Calculations on MoReTiS3Se3 [Cm] with r2SCAN+rVV10 (remark: doubtful: it includes the strain energy of another functional's geometry) yield an excess enthalpy over a mechanical mixture of Cm TiMo2S3Se3 and Cm TiRe2S3Se3 of -29.75 meV/atom.